First-principles data

(As2H4)(H2S)6(As4S4)4 (P1) was studied in DD-RSH-CAM with r²SCAN's spin-orbit coupling, where its calculated electronic band gap equals 3.21 eV.